At the DFT (r2SCAN) level, the (010) face of monoclinic Si3C2Ge in Cm (6.2 Å thick film) shows a surface energy of 1.48 J m-2.